[DFT-r2SCAN] W at the coincidence interface of Ru(0001) with β-Si3N4(0001), one solute atom per 1.58 nm², matched at 25:3 surface cells, rotated by 30°, Si3N4 strained by 2.6% and 2.6% (remark: not checked against measurements; an idealized interface, with no sites tried inside the Si3N4; the fracture surfaces are metastable; includes a transfer of charge that parted faces wouldn't have): E_seg^FS, solute from a bulk substitutional site in Ru to the Si3N4 fracture surface (negative = binding) = 1.94 eV